First-principles data

At the r2SCAN level, an O atom (bonded to 2 In and 2 Zn; 3.54 Å from the defect) at an O vacancy (charge +2; the missing O was bonded to 1 In, 1 Ga and 1 Zn; nearest metals In at 2.3 Å, Zn at 2.7 Å, Zn at 2.7 Å, Ga at 3.2 Å and Ga at 3.4 Å) in amorphous InGaZnO_x (In/Ga/Zn molar ratio 4/2/3) (remark: not checked against measurements; a learned potential made the glass; includes a lasting rearrangement of the glass; without the cell's charged background, about 0.2 eV higher per unit of positive charge; with the core hole its sign may differ) shows an initial-state O 1s core-level shift (CLS) from the mean O binding energy in the defect-free film of 0.42 eV and an initial-state O 1s core-level binding energy shift relative to the same atom in the defect-free structure of 0.09 eV.